First-principles data

When a vacancy on the Ga site near the interface of SiO2 on both polar surfaces of Al0.25Ga0.75N (1.2 Å inside Al0.25Ga0.75N from its N-polar (000-1) interface with SiO2 (interface 2), bonded to 4 N) is calculated with DFT-r2SCAN (remark: one site in one model; the defect moves or rebonds away from this site; includes a wider rearrangement of the stack; not converged with the cell's size; the same calculation in HSE06 missed its lab check), the defect transition level (+3/+2) above EV of Al0.25Ga0.75N is 0.59 eV and the defect transition level (+1/-2) above EV of Al0.25Ga0.75N is 1.29 eV.
When near-interfacial nitrogen vacancy in the Al2O3/Al0.25Ga0.75N(0001) system (4.0 Å inside Al0.25Ga0.75N from interface 1, Al2O3/Al0.25Ga0.75N on the (0001) Ga face) is calculated with TASK (remark: one site in one model; a metastable level in HSE06; the same calculation in HSE06 missed its lab check), the defect transition level (+3/+2) above EV of Al0.25Ga0.75N is 0.07 eV.
When a Ga vacancy near the interface of Si3N4 on the polar faces of Al0.25Ga0.75N (3.2 Å into the Al0.25Ga0.75N from interface 1, the metal face, (0001), of Al0.25Ga0.75N against Si3N4, at a site bonded to 4 N) is calculated with DFT-r2SCAN (remark: one site in one model; one charge is only metastable; a broken-symmetry spin state; the same calculation in HSE06 missed its lab check), the defect transition level (+1/0) above EV of Al0.25Ga0.75N is -0.17 eV.